## CoAgCu [C2/m, #12]
HSE results
remark: doubtful: it includes the strain energy of another functional's geometry
energy of formation: 0.13 eV/atom